Simulation summary

[HSE06 on r2SCAN+rVV10 geometries] Pca2₁ Hf0.5Zr0.5O2 with 6.25% Al on cation sites, compensated by vacancies on 1.56% of O sites, clamped to the polar phase's (001) plane at -1% biaxial strain, in its own lowest orientation, one quasi-random Hf15Zr15Al2O63 cell (remark: not checked against measurements): highest filled level relative to the polar Pca21 film's (aligned at the anions) = 0.00 eV, lowest empty level relative to the polar Pca21 film's (aligned at the anions) = 0.00 eV